| Formula | Space group | System | Theory | Remark | Result |
|---|---|---|---|---|---|
| LaAl2Ge2 | P-3m1 | (0001) biaxial strain, ε∥ = +1.5%, ε⊥ = 0 | PET-MAD-S 1.6 (machine-learned potential) | - | energy relative to the unstrained cell 4.523 meV/atom; mean in-plane stress, positive in tension 2.073 GPa |
| TaNbC | P-3m1 | -1.5% (11-20) biaxial strain | optB86b-vdW | doubtful | energy relative to the unstrained cell 9.440 meV/atom |